Computed values

silver at the [1-10] tilt Σ3 (112) symmetric coincidence-site-lattice grain boundary in BCC W, W substitutional site, 1.4 Å off the boundary plane, 1 solute/0.74 nm² / r²SCAN (remark: this method missed its lab check) / segregation energy from a substitutional site in bulk W (negative if bound): -0.55 eV